## trigonal Hf1 S2 Sn1 Te2 in P-3m1, #164, neutral sulfur vacancy defect (Vac_S), 24 atoms per supercell, pure elements as reference
rVV10 results
formation energy: 1.50 eV